Computed values

At the r²SCAN level, YHf$_{2}$N$_{4}$ [I$\bar{4}$2d, #122] shows a rigidity modulus of 75 GPa and a modulus of elasticity in tension of 193 GPa.
According to r²SCAN, Ca$_{3}$AlO [Pm$\bar{3}$m, #221] has a rigidity modulus of 32 GPa and a modulus of elasticity in tension of 80 GPa.
According to r²SCAN+rVV10, AgCdBeAlS$_{4}$ [I$\bar{4}$, #82] has a rigidity modulus of 28 GPa and a modulus of elasticity in tension of 74 GPa.
At the r²SCAN level, barium ruthenium trioxide [P2$_{1}$/m, #11] shows a rigidity modulus of 38 GPa and a modulus of elasticity in tension of 97 GPa.
At the r²SCAN level, Y12Ga3O5 [Ia-3d] shows a rigidity modulus of 40 GPa and a modulus of elasticity in tension of 101 GPa.
At the r²SCAN level, Ti$_{4}$WC$_{4}$N [R$\bar{3}$m, #166] shows a rigidity modulus of 213 GPa and a modulus of elasticity in tension of 514 GPa.
At the r²SCAN+rVV10 level, KWO$_{3}$ [P6$_{3}$/mmc, #194] shows a rigidity modulus of 72 GPa and a modulus of elasticity in tension of 187 GPa.
At the r²SCAN+U level, Cs$_{2}$NiAlMo$_{4}$O$_{16}$ [P$\bar{1}$, #2] shows a rigidity modulus of 18 GPa and a modulus of elasticity in tension of 39 GPa.
At the r²SCAN+D4 level, Cd$_{2}$SbBr$_{2}$ [P2$_{1}$, #4] shows a rigidity modulus of 11 GPa and a modulus of elasticity in tension of 29 GPa.
At the r²SCAN level, LaB$_{2}$C$_{2}$ [P4/mbm, #127] shows a rigidity modulus of 120 GPa and a modulus of elasticity in tension of 291 GPa.
At the r²SCAN+rVV10 level, MgPd2Sb [Fm-3m] shows a rigidity modulus of 32 GPa and a modulus of elasticity in tension of 89 GPa.
At the r²SCAN+U level, Rb$_{2}$CoTe$_{3}$O$_{12}$ [R$\bar{3}$m, #166] shows a rigidity modulus of 86 GPa and a modulus of elasticity in tension of 210 GPa.
At the r²SCAN+rVV10 level, Be$_{7}$P$_{3}$ON$_{9}$ [Pmc2$_{1}$, #26] shows a rigidity modulus of 192 GPa and a modulus of elasticity in tension of 453 GPa.
At the r²SCAN level, BaCaSiO4 [P212121] shows a rigidity modulus of 41 GPa and a modulus of elasticity in tension of 104 GPa.
At the r²SCAN+rVV10 level, Cd$_{2}$SnSiAs$_{4}$ [I$\bar{4}$, #82] shows a rigidity modulus of 29 GPa and a modulus of elasticity in tension of 76 GPa.
According to r²SCAN, V$_{5}$Mn$_{4}$Fe$_{2}$ [I4/mmm, #139] has a rigidity modulus of 98 GPa and a modulus of elasticity in tension of 224 GPa.